crystal  system  functional  remark  result
monoclinic HfO2  interstitial H atom complexed with an interstitial H atom (H_{i}–H_{i}), μ_tot(q = -1) = 1 μB, μ_tot(q = -2) = 0 μB, q = -2 in a metastable atomic configuration  DD-r2SCAN  one charge is never the lowest (negative U); the pair isn't bound at some charges; the host also self-traps holes; such values missed their lab check  Eem^vert (h⁺ capture, initial q = -2) 1.68 eV
gaseous Co(OH)  name: hydroxocobalt  ωB97M-V//ωB97X-D3(BJ)  not checked against measurements; spin-contaminated  AIE 8.04 eV; EA_vert 1.01 eV; adiabatic electron affinity 1.09 eV; E(neutral) − E(anion) at the anion's equilibrium geometry 1.16 eV
4H-SiC  substitutional B impurity at the C site (B_{C}), 4H structure, k site of the C sublattice, defect charge -1, 1e20 defects per cm³, phonon-carrier scattering excluded, isotropic average  PBEsol (partly with r2SCAN force constants) + T-matrix and Boltzmann transport  the same calculation in r2SCAN missed its lab check on dopants that give free carriers; the defect's scattering is probably a little low; the change in the bonds probably reaches beyond the atoms calculated  phonon thermal conductivity at 300 K with defect-induced force-constant changes but no mass difference 386 W m⁻¹ K⁻¹
gaseous Mn2(CO)10 in the saturated vapor over solid Mn2(CO)10  molecular crystal, space group C2/c, 2 formula units per primitive cell  r2SCAN-D4//rev-vdW-DF2  the same calculation in rev-vdW-DF2 missed its lab check on differences between like compounds; melting and decomposition are ignored; this method overstates metal-organics' vapor pressures, on average over tenfold  mole fraction in the saturated vapor at a total pressure of 1 Torr 1
amorphous indium gallium zinc oxide with an atomic ratio of In:Ga:Zn = 2:2:1  Ga atom (bonded to 4 O; 3.86 Å from the defect) at interstitial H (charge -1; as H on metal; nearest metals Ga at 1.8 Å, Zn at 1.9 Å, In at 2.0 Å, Ga at 3.3 Å and Zn at 3.7 Å)  LAK on r2SCAN geometries  such values missed their lab check; a learned potential made the glass; usually not the lowest form at this charge  ⁷¹Ga quadrupolar coupling constant C_Q 18.3 MHz
the reaction TiCl4(g) + 4 SiH3CH3(g) → TiSi2(s) + 2 SiCl2(g) + 4 H2(g) + 4 CH4(g)  -  RPBE//rev-vdW-DF2  this method missed its lab check, putting depositions too far uphill  reaction energy without zero-point or thermal corrections 1.64 eV; Gibbs free energy of reaction at 200 °C and 1 bar partial pressure of each gas -1.05 eV; Gibbs free energy of reaction at 300 °C and 1 bar partial pressure of each gas -1.60 eV; Gibbs free energy of reaction at 400 °C and 1 bar partial pressure of each gas -2.15 eV
bare W(110) surface  reaction MoCl5 → MoCl4* + Cl* at a full inhibitor layer of 1,3-diisopropylimidazol-2-ylidene (bound by IiPr → C9H15N2* + ½ H2; 1.3 per nm²), 10 Pa gas pressure, 1.48 nm² cell  transition-state theory on rev-vdW-DF2//r2SCAN+rVV10  not checked against measurements; an unconfirmed saddle; other bonds change too; the inhibitors move aside, over an unknown barrier; with estimated vibrations  log10(r_net / s⁻¹) per site at 250 °C, competing reactions neglected 4.1; log10(r_net / s⁻¹) per site at 400 °C, competing reactions neglected 3.8; log10(r_net / s⁻¹) per site at 550 °C, competing reactions neglected 3.4
scission of surface-bound Sc(C2H4)I2 into surface-bound ScI2 and C2H4 on the Al/Sc termination of Al3Sc(111)  -  harmonic transition-state theory on r2SCAN+rVV10//rev-vdW-DF2  the same calculation in rev-vdW-DF2 missed its lab check on barriers  decadic logarithm of the forward rate coefficient in s⁻¹ at 200 °C 7.7; decadic logarithm of the forward rate coefficient in s⁻¹ at 300 °C 8.9; decadic logarithm of the forward rate coefficient in s⁻¹ at 400 °C 9.8; common logarithm of the rate constant of the back reaction in s⁻¹ per site, at 300 °C and unit coverages 9.1
amorphous Al2O3 with 7.2 OH per nm²  reaction O-H* + SiH3(nBu) → O-SiH2(nBu)* + H2 (SiH3(nBu) = butylsilane), 1.11 nm² cell, gas at 10 Pa  transition-state theory on optB88-vdW//r2SCAN+rVV10  not checked against measurements; one patch of a glass that a learned potential made; the slab has a lower form  log10 of the first-order rate constant for desorption of the gaseous product in s⁻¹ at 250 °C 12.9
isolated system of one neutral scandium atom and one neutral iodine atom  energetically most favorable electronic state identified  scalar-relativistic r2SCAN  -  E(HOMO) at a distance of 0.25 Å -4.32 eV; E(HOMO) at a distance of 0.3 Å -5.38 eV; E(HOMO) at a distance of 0.35 Å -4.85 eV; E(HOMO) at a distance of 0.4 Å -4.79 eV; E(HOMO) at a distance of 0.45 Å -4.72 eV; E(HOMO) at a distance of 0.5 Å -5.17 eV
SiFI⁻ + Cl dissociation channel of electron attachment to an isolated SiFClI molecule  -  ωB97M-V//ωB97X-D3(BJ)  not checked against measurements  thermodynamic threshold (T = 0 K) 1.65 eV
an extra O atom in amorphous Ta4N  mean over cells  r2SCAN on a learned potential's geometries  a learned potential made the glass  mean hop length along the easiest endless path 1.4 Å